First-principles data

Y6AgIn3 (P21/m) by r²SCAN → net magnetic moment μ 0.15 Bohr magnetons per atom
Sr2PtAl (R3m) by r2SCAN+rVV10 → perceptual lightness L* 77, CIE 1976 a* coordinate 3, yellowness (b*) 1, chroma in the CIE L*a*b* colour space 3